Calculated properties

| crystal | symmetry | case | functional | remark | mean electron mass [electron masses] |
|---|---|---|---|---|---|
| MgMn5Te6 | P3m1, trigonal | - | DFT-PBEsol | doubtful: the gap is so narrow that the bands may be inverted | 2.46 |
| AsBrCl2Hg3 | Pm, monoclinic | - | v2-sregTM | - | 0.11 |
| Ba5Bi2OTe | P4/mmm, tetragonal | - | DFT (r2SCAN) | - | 0.25 |
| BrClFH3Si | Pnma, orthorhombic | - | HISS | - | 2.75 |
| BrCl2Li2Rb | Immm, orthorhombic | - | DFT (LDA) | - | 0.38 |
| CaLa2Nb2O9 | I4/mmm, tetragonal | - | rMS-RPBEl | - | 0.43 |
| AuFPbTe | P4/nmm, tetragonal | - | BEEF-vdW | - | 0.29 |
| As2CuK5 | R-3m, rhombohedral | - | hybrid DFT (HSE06) | - | 0.21 |
| Bi6S2Te7 | C2/m | - | r²SCAN+D3(BJ) | - | 0.18 |
| O3SnZr | Amm2, orthorhombic | -0.5% biaxial strain in the (010) plane | DFT-PBEsol | - | 0.35 |
| AlCd4O7Sc | P63/mmc, hexagonal | - | DFT-PBEsol | - | 0.18 |
| MoO12W3 | I4mm, tetragonal | - | MS2 | doubtful: the result may have an error that comes from the set-up or the analysis | 0.25 |
| Ca2MnS3 | P-3m1, trigonal | - | DFT (r2SCAN) | not the ground state | 0.49 |
| Ge2LaMo2O16Y3 | C2, monoclinic | +3% biaxial strain in the (010) plane, other dimensions held | DFT (r2SCAN) | doubtful | 3.01 |
| Mg2Cd5S5Se2 | Cm | - | DFT-PBEsol | - | 0.14 |
| BI3 | P63/m, hexagonal | - | DFT (LDA) | - | 1.15 |
| MgCd3SeTe3 | R3m | - | DFT-PBEsol | - | 0.08 |
| F3HLi4 | Pm-3m, cubic | - | hybrid DFT (HSE06) | doubtful: the differences between the cells may be largely numerical noise or rounding | 1.20 |
| scheelite-type LuO4V | - | +1.6% biaxial strain in the (001) plane, other dimensions held | DFT-PBEsol | - | 2.07 |
| CuGaCl4 | I-4 | - | DFT-PBEsol | - | 0.51 |
| MgO4Sr | C2, monoclinic | - | WC | - | 1.36 |
| C6H10S2 | P21/c, monoclinic | -1.5% biaxial strain in the (001) plane | HISS | - | 0.77 |
| As4Ga5InP2 | Pm, monoclinic | +1.2% biaxial strain in the (001) plane | DFT (r2SCAN) | - | 0.06 |
| SnTe2Zn | P3m1, trigonal | - | HSE06+D3(BJ) | doubtful: the gap is so narrow that the bands may be inverted | 0.26 |